Calculated properties

1. AuLaO$_{6}$Y$_{2}$ (P-1): HSE calculated smallest valence-to-conduction band separation at the same k-point 3.39 eV
2. La15AgO24 (I4/m): HSE calculated smallest valence-to-conduction band separation at the same k-point 2.57 eV, calculated E$_{g}$^SOC 2.55 eV